DFT results

crystal  space group  functional  r2SCAN gap with the coupling [eV]
C22H24O4S2  P-1, no. 2  r²SCAN + SOC  2.43
RbTlPbO3  P21/m  r²SCAN + SOC  1.48
Bi3O4F  R-3m, no. 166  r²SCAN + SOC  2.44
Li2CaZrS4  P2/m  r²SCAN + SOC  1.30
YKO2  R-3m, no. 166  r²SCAN + SOC  4.53
MgIn2GeN4  I-42m  r²SCAN + SOC  1.24
ZnMg2LaP3  P63/mmc, no. 194  r²SCAN + SOC  0.78
SnAu2CaS4  I222, no. 23  r²SCAN + SOC  1.34